First-principles data

r2SCAN run on rhombohedral TiNb2Mo4Al (R-3m), (10-10) surface plane, 5.2 Å thick film finished: electron work function = 3.85 eV
SevenNet-l3i5 (machine-learned potential) run on tetragonal MnFe2ZnN (P4/mmm), Co_Fe defect, sublattice concentration 1/12 finished: ΔE_sub = -0.19 eV